DFT results

Compound  Space group  System  Method  Result
SnCs$_2$GeCl$_6$  #83  -  PBE0@PBE  calculated lowest direct band-gap energy E$_{dir}$ 1.879 eV
GeSi$_3$C$_3$Sn  #8  -  DFT-PBE  volume 14.5 Å³ per atom
CuNi2O3  Cmmm  -  DFT-PBE  volume 9.4 Å³ per atom
TiPt$_6$Si$_2$  #174  pressurized to 9 GPa  DFT-PBE  DOS near E$_F$ (about ±0.2 eV) 0.219 states/eV per atom